First-principles data

r2SCAN meta-GGA predicts that fluorine incorporated on the oxygen sublattice (F(O)) in bixbyite indium sesquioxide (Ia-3, No. 206) (net charge +1 e) (remark: such values missed their lab check, which had only other elements) has an In 3d binding energy shift relative to defect-free bulk in the initial-state approximation (single atom 2.2 Å from the defect centre) of 0.60 eV, an In 3d binding energy shift relative to defect-free bulk in the initial-state approximation (single atom 2.3 Å from the defect centre) of 0.61 eV and an initial-state In 3d core-level binding-energy shift relative to the perfect crystal, averaged over 2 atoms 2.4 Å from the defect center of 0.60 eV.

r2SCAN meta-GGA predicts that a vacancy–nitrogen defect pair (V(In)–N(O)) in indium gallium zinc oxide (InGaZnO4) (P2/m, No. 10) (row-ordered Ga/Zn, charge state +2, at the In site coordinated by 6 O (2.15–2.21 Å) and the O site coordinated by 1 Ga (1.94 Å) and 3 In (2.21–2.23 Å)) (remark: such values missed their lab check, which had only other elements) has an In 3d binding energy shift relative to defect-free bulk in the initial-state approximation (single atom 2.8 Å from the defect centre) of 1.27 eV, a Ga 2p binding energy shift relative to defect-free bulk in the initial-state approximation (single atom 3.0 Å from the defect centre) of 0.92 eV, an In 3d binding energy shift relative to defect-free bulk in the initial-state approximation (single atom 3.0 Å from the defect centre) of 0.68 eV, a Ga 2p binding energy shift relative to defect-free bulk in the initial-state approximation (single atom 3.4 Å from the defect centre) of 0.84 eV, an In 3d binding energy shift relative to defect-free bulk in the initial-state approximation (single atom 3.5 Å from the defect centre) of 1.02 eV and a Zn 2p binding energy shift relative to defect-free bulk in the initial-state approximation (single atom 4.0 Å from the defect centre) of 1.03 eV.